First-principles data

Task: estimate the r2SCAN+rVV10 result for the reaction Si-N + HF → Si-F + H-N of one molecule with one Si-N bond in hydrogenated amorphous silicon nitride (SiN:H) with 20% H (modelled as Si44N62H26) (at one 1.78 Å bond picked for a low transition state, with the attacked Si bonded to 4 N, and the leaving N to 1 H and 2 Si at angles of 112° and 133° to the bond) (remark: not checked against measurements; the glass is a bond-switching model).
Answer: pre-reaction complex (PRC) formation energy from the free gas molecule and the empty glass host -0.61 eV

Task: estimate the r2SCAN-D4//ωB97X-D3(BJ) result for the gas-phase dissociative ionization e⁻ + SiMe2(nBu) → SiMe(nBu)⁺ + CH3 + 2 e⁻ (remark: not checked against measurements).
Answer: thermochemical onset at 0 K 9.58 eV

Task: estimate the DFT (r2SCAN) result for interstitial fluorine in amorphous indium zinc oxide (In:Zn = 1:3) (charge -1, as a fluoride ion, with F bonded to Zn at 1.96 Å, Zn at 2.31 Å) (remark: a learned potential made the glass).
Answer: highest harmonic wavenumber of the defect with the host atoms frozen 371 1/cm and net Bader charge of that fluorine atom -0.81 e

Q: What does scalar-relativistic ωB97M-V give for a neutral P atom interacting with a neutral Sr atom in vacuum (lowest electronic state found, classical scattering by the repulsive part of the potential, by centre-of-mass energy) (remark: not checked against measurements)?
A: The transport cross section at 100 eV is 4.03 Å², the transport cross section at 300 eV is 2.35 Å², the transport cross section at 1000 eV is 1.11 Å² and the transport cross section at 3000 eV is 0.521 Å².

Task: estimate the r2SCAN+rVV10 result for the reaction PH2* → PH* + H* (decomposition of an adsorbed fragment; the group's H moves to a surface C atom that is two bonds from its site) at two neighbouring top atoms (C-PH2 and bare C) on otherwise H-covered 4H-SiC(000-1) (0.98 nm² cell) (remark: not checked against measurements).
Answer: energy of reaction -0.95 eV

Q: What does ωB97X-D3(BJ) give for an intermediate of the gas-phase reaction HN(CH3)2 + Si(OCH3)(OSiH3)3 → CH3OH + Si(OSiH3)3(N(CH3)2) (singlet, whose only reacting bonds are the old H-N and the new Si-N; second reactant: a molecular model of a methoxy group; surface modeled: silica)?
A: The d(H–N) for the bond broken by the reaction is 1.08 angstrom, the Mayer bond order of the H–N bond broken in the reaction is 0.77, the d(Si–O) for the bond broken by the reaction is 2.68 angstrom, the Mayer bond order of the Si–O bond broken in the reaction is 0.06, the H-O internuclear distance for the bond formed in going from reactants to products is 1.56 angstrom and the H-O Mayer bond order (bond formed by the reaction) is 0.21.

Task: estimate the HSE06 on r2SCAN geometries result for a Ga atom (bonded to 4 O; 3.15 Å from the defect) at an O vacancy holding one H (charge -1; as H on metal; the missing O was bonded to 2 In and 1 Ga; nearest metals In at 1.8 Å, Ga at 2.1 Å, In at 2.4 Å, In at 3.5 Å and Ga at 3.5 Å) in amorphous InGaZnO4 (cooled at 270 K/ps) (remark: such values missed their lab check; a learned potential made the glass; it may ionize in a larger cell; metals trap two of the electrons, and in HSE06 such forms are almost never as stable as charge +1).
Answer: nuclear quadrupole coupling constant C_Q of ⁷¹Ga 30.7 MHz

Task: estimate the DFT (r2SCAN) result for the N self-interstitial complexed with the N self-interstitial in GaN (charge +2, Cs symmetry, atom: one of the defect's two N, with 2 N and 1 Ga as neighbours) (remark: the defect has a further local mode, which wasn't calculated).
Answer: largest wavenumber from the one-atom partial Hessian (rest of the lattice frozen) 1085 1/cm, single-atom vibrational frequency along the axis of intermediate stiffness with all other atoms frozen 972 1/cm and ν̃_E (softest axis, all other atoms fixed) 426 1/cm

Q: What does r2SCAN+rVV10 give for initially bare Al(100), after adsorbing 0.8 O per nm² (1.27 nm² cell) (remark: a rebuilt layer, which a real surface needn't reach; from a provisional projection)?
A: The average back-bond ICOHP to Al before surface modification (bonds that stay intact, surface Al that receives 1 added O) is -2.17 eV and the ⟨ICOHP⟩ of intact Al–Al backbonds, after modification, surface Al with 1 added O is -1.73 eV.

Q: What does RPBE//rev-vdW-DF2 give for the reaction Mo(N(CH3)2)2(NH)* + H* → Mo(N(CH3)2)(NH)* + HN(CH3)2* on Mo/N-terminated β-Mo2N(001) (remark: this method puts whole depositions too far uphill)?
A: The reaction energy with each species adsorbed separately is -0.32 eV.

Task: estimate the PBEsol ΔSCF on r2SCAN+rVV10 geometries result for a C atom (in C3H9OSi; bonded to 3 H and Si; one of 2 alike) of the adsorbed product of the step O-H* + SiMe3(OMe) → O-SiMe2(OMe)* + CH4 on amorphous SiO2 with a surface OH density of 4.1 nm⁻² (coverage 0.69 per nm²) (remark: not checked against measurements; one small patch, and a learned potential made the glass; the surface is metastable, as it has a lower form; the product may have lower forms).
Answer: core-level C 1s binding-energy shift (relative to C bonded to 3 H and Si in gaseous SiMe3(OMe)) 0.10 eV

Q: What does ωB97M-V//ωB97X-D3(BJ) give for the gas-phase ion-pair formation e⁻ + BH(AsH3) → BH⁻ + AsH3⁺ + e⁻ (remark: not checked against measurements; a ground state's spin is unsure; a species has a lower, rearranged form; the neutral has a lower form)?
A: The thermochemical onset at 0 K is 9.74 eV.

Q: What does DD-PBE0 give for the Cl-for-O substitution in amorphous In-Ga oxide with 2 In to every 1 Ga (at an O site originally bonded to Ga at 1.85 Å, Ga at 1.87 Å, In at 2.30 Å, Fermi level at the conduction band minimum, against ½Cl2 and ½O2) (remark: a learned potential made the glass; not checked against measurements; one site in one model; may include the glass's own relaxation)?
A: The charged-state formation energy (q = +1) is 1.72 eV.

Q: What does rev-vdW-DF2//r2SCAN+rVV10 give for the reaction Hf(NEtMe)4 → Hf(NEtMe)3* + NEtMe* (Hf(NEtMe)4 = tetrakis(ethylmethylamido)hafnium) at a full inhibitor layer of butanal (bound by butanal → C4H7O* + ½ H2; 3.8 per nm²), less one molecule per cell, on clean Ru(0001) surface (1.57 nm² cell) (remark: not checked against measurements)?
A: The ΔE‡ relative to the separated reactants is 0.68 eV, the activation energy from the adsorbed state is 1.65 eV, the change in transition-state energy due to the inhibitor (inhibited − uninhibited, most favorable site on each) is 3.00 eV and the reaction energy to the adsorbed products, relative to the separated reactants is -0.93 eV.

Task: estimate the B2GP-PLYP-D3(BJ)//ωB97X-D3(BJ) result for the gas-phase dissociative electron attachment e⁻ + BMe2(PH3) → BMe(PH3) + CH3⁻ (remark: not checked against measurements; a ground state's spin is unsure).
Answer: thermochemical onset at 0 K 3.93 eV

Q: What does r2SCAN+rVV10 give for a free-standing (112) film of 6 cation layers cut from tetragonal (P42/nmc) ZrO2 (indexed on a 3.6 × 3.6 × 5.2 Å cell, bare, held to its symmetry) (remark: not checked against measurements; keeps its phase only while its symmetry is held)?
A: The γ_surf (mean of both faces) is 1.92 J m⁻², the E − E(bulk monoclinic P21/c) is 799.3 meV per cation, the energy relative to the most stable structure found for this film is 43 meV per cation and the magnitude of the vacuum-level step across the film is 0.00 eV.